Simulation summary

1. Cl-atom loss on electron ionization of gaseous WFCl5 (products: WFCl4⁺ + Cl + 2 e⁻): PBE0-D3(BJ)//ωB97X-D3(BJ) (remark: not checked against measurements) minimum energy thermochemically required for the reaction at 0 K 10.87 eV
2. gas-phase dissociative ionization e⁻ + GaCl(NEt2) → GaCl + NEt2⁺ (rearranged) + 2 e⁻: r2SCAN-D4//ωB97X-D3(BJ) (remark: not checked against measurements) minimum energy thermochemically required for the reaction at 0 K 6.09 eV
3. dissociative electron capture by gaseous CrCl3 to give CrCl2 + Cl⁻: CCSD(T)//ωB97X-D3(BJ) (remark: not checked against measurements; some of this molecule's thresholds have a large triples correction) minimum energy thermochemically required for the reaction at 0 K -0.59 eV
4. gas-phase ion-pair formation e⁻ + PCl2(OEt) → PCl2⁻ + OEt⁺ (rearranged) + e⁻: B2GP-PLYP-D3(BJ)//ωB97X-D3(BJ) (remark: not checked against measurements) minimum energy thermochemically required for the reaction at 0 K 8.49 eV